First-principles data

Q: What does r²SCAN give for TiAl [P-6m2, no. 187] (SL with (m, n) = (3, 3))?
A: The density of states within about 0.4 eV of the Fermi level is 0.855 states/eV per atom, the Drude plasma energy (mean over directions) is 4.390 eV, the Drude plasma energy (in the basal plane) is 4.887 eV, the Drude plasma energy (along c) is 3.168 eV, the resistivity times mean free path, ρλ (mean over directions) is 10.03 10⁻¹⁶ Ω m² and the resistivity times mean free path, ρλ (in the basal plane) is 8.385 10⁻¹⁶ Ω m².

Task: estimate the PBEsol result for ordered Zr0.5Ti0.5C [P4/nmm, no. 129] (SL with (m, n) = (2, 2)).
Answer: density of states within about 0.4 eV of the Fermi level 0.166 states/eV per atom, shear modulus (Hill average) 173.3 GPa, Young's modulus (Hill average) 420.1 GPa, Poisson's ratio (Hill average) 0.212, longitudinal speed of sound in a polycrystal 8.943 km/s and transverse speed of sound in a polycrystal 5.406 km/s

Q: What does PBEsol give for L10 PdAu [P4/mmm, no. 123] (remark: doubtful)?
A: The density of states within about 0.4 eV of the Fermi level is 0.708 states/eV per atom.

Task: estimate the PBEsol result for Ni3RhAl4 [Im-3m, no. 229].
Answer: density of states within about 0.4 eV of the Fermi level 0.500 states/eV per atom, highest zone-centre vibration of the computed cell 380.0 cm⁻¹ and energy of mixing from NiAl and RhAl in the Pm-3m structure 36.85 meV/atom

Task: estimate the PBE+D3 result for B1 CdO (remark: doubtful).
Answer: density of states within about 0.4 eV of the Fermi level 0.049 states/eV per atom

Task: estimate the PBEsol result for TaTiAl6 [Cmmm, no. 65].
Answer: density of states within about 0.4 eV of the Fermi level 0.309 states/eV per atom, shear modulus (Hill average) 102.2 GPa, Young's modulus (Hill average) 241.3 GPa, highest zone-centre vibration of the computed cell 386.1 cm⁻¹, energy of mixing from TiAl3 and TaAl3 in the I4/mmm structure -7.015 meV/atom and Poisson's ratio (Hill average) 0.180

Q: What does PBEsol give for Pd [Fm-3m] (remark: doubtful: the average over energy may be far from the value at the Fermi level itself, and can even change the other way)?
A: The density of states within about 0.4 eV of the Fermi level is 1.633 states/eV per atom.

Q: What does r²SCAN give for SrCa [P4/mmm]?
A: The density of states within about 0.4 eV of the Fermi level is 1.145 states/eV per atom and the energy of mixing from Ca and Sr in the Fm-3m structure is 16.55 meV/atom.

Task: estimate the rSCAN result for PdBiSe [P2_13, no. 198].
Answer: density of states within about 0.4 eV of the Fermi level 0.395 states/eV per atom

Task: estimate the r²SCAN result for TiRu2 [I4/mcm, no. 140].
Answer: density of states within about 0.4 eV of the Fermi level 0.993 states/eV per atom

Task: estimate the LDA result for A15 Mo3Si [Pm-3n, no. 223].
Answer: density of states within about 0.4 eV of the Fermi level 0.478 states/eV per atom

Task: estimate the r²SCAN+D4 result for LiAg [P4/mmm].
Answer: density of states within about 0.4 eV of the Fermi level 0.253 states/eV per atom